Calculated properties

With TPSS, we obtain for AgBC4P2N2 (Cmm2, #35) (remark: doubtful: the cell and its end members may not have kept one structure) an energy of mixing from AgBC4N4 and AgBC4P4 in the P-43m structure of -28.63 meV/atom.
Calculations on AgBC4PN3 (R3m, #160) with PET-MAD-S 1.6 (machine-learned potential) (remark: doubtful: the cell and its end members may not have kept one structure) yield an energy of mixing from AgBC4N4 and AgBC4P4 in the P-43m structure of -26.92 meV/atom.